NbC in Fm-3m, Pd migration by the vacancy mechanism, on Nb's site, paired with a vacancy of Nb; r²SCAN (remark: not checked against measurements; activation energies built on it missed their lab check); migration barrier (in all three dimensions) 4.03 eV; top of the highest hop in which the guest moves (above the lowest guest-vacancy pair) 4.03 eV